Compound; Space group; Functional; Effective mass of electrons [mₑ]
RbKHfO3; C2/c; r²SCAN; 0.48